Q: What does r2SCAN meta-GGA give for Zn substituting for In (site 1 of 6) in In3AlN4 [P3m1] (1 in 18)?
A: The computed widest gap near the Fermi level is 0.236 eV and the computed gap between filled and empty levels is 0.000 eV.

Task: estimate the r2SCAN meta-GGA result for BeZn17Te18 [R3m].
Answer: computed widest gap near the Fermi level 1.931 eV and computed gap between filled and empty levels 1.931 eV

Q: What does DFT (PBEsol) give for MgCd4HgTe6 [Cm]?
A: The computed widest gap near the Fermi level is 0.556 eV and the computed gap between filled and empty levels is 0.556 eV.

Task: estimate the SCAN+rVV10 result for neutral antisite Sb on the Tl sublattice (site 1 of 2) in triclinic TlSbSe2 [No. 1] (32 atoms/cell).
Answer: computed widest gap near the Fermi level 0.264 eV and computed gap between filled and empty levels 0.000 eV
In the lab, undoped TlSbSe2 (monoclinic, P21) shows a band gap of 0.82 eV (single crystal).